DFT results

We ran RPBE on ordered GeTe₀.₂₅S₀.₇₅ (No. 221) and found that its formation energy from the elements is -0.03 eV per atom.
We ran PBE on Ag₃CuOS (No. 160) and found that its formation energy from the elements is -0.15 eV per atom.
When GeTi3O8 (R3m) is calculated with MACE-MPA-0 (machine-learned potential), the formation energy from the elements is -2.81 eV per atom.
We ran RPBE on FeRuSe₂Zr₂ (No. 160) (remark: doubtful: it includes the strain energy of another functional's geometry) and found that its formation energy from the elements is -0.43 eV per atom.